formula & symmetry & system & functional & substitutional energy [eV] \\
\hline
ZrSnS3Se & Pmn21 & Ga substituting for Sn, 1 in 4 & r2SCAN+D3(BJ) & 0.65 \\